Compound; Case; Functional; Remark; Isotropic hyperfine coupling constant of ¹⁷⁷Hf [MHz]; ¹⁷⁷Hf anisotropic hyperfine parameter b (A∥ = a + 2b) [MHz]
ferroelectric orthorhombic HfO₂; O monovacancy paired with an O monovacancy, charge -1, spin 1/2, on the O site with 4 Hf at a mean 2.18 Å and the O site with 4 Hf at a mean 2.18 Å, about C1 symmetry, nucleus: Hf with 6 O at 2.04 to 2.23 Å, 3.84 Å from the atom with the most spin; DD-PBE0 on HSE06 geometries; "hardly checked against measurements for such a metal; this charge is never the stable one; the electron may be partly the host's own; the orbital term is left out, and may be large; the isotropic part lacks core polarization"; 63.5; 5.48